Simulation summary

- amorphous Ga-Zn oxide (Ga:Zn = 1:2), Zn atom (bonded to 4 O; 3.51 Å from the defect) at an O vacancy holding one H (charge +1; as H on metal; the missing O was bonded to 1 Ga and 3 Zn; nearest metals Zn at 1.8 Å, Zn at 1.9 Å, Zn at 2.8 Å, Ga at 3.0 Å and Zn at 3.2 Å): HSE06 on r2SCAN geometries (remark: such values missed their lab check; a learned potential made the glass; includes a lasting rearrangement of the glass) QCC C_Q for Zn-67 -41.6 MHz